DFT results

| Formula | Symmetry | Method | Result |
|---|---|---|---|
| orthorhombic LiCuIn2Te2Se2 | Fmm2 | GGA-PBEsol | v_t (polycrystal) 1.755 km/s; elastic Debye temperature θ_D 193.6 K |
| cubic intermetallic Mn3CrRu4 | Im-3m | PET-OMat-S (machine-learned potential) | arithmetic mean of the Voigt and Reuss shear moduli 95.18 GPa; E_Hill 249.7 GPa; C11 295.3 GPa; C12 183.3 GPa; C44 135.8 GPa; VRH Poisson's ratio 0.311 |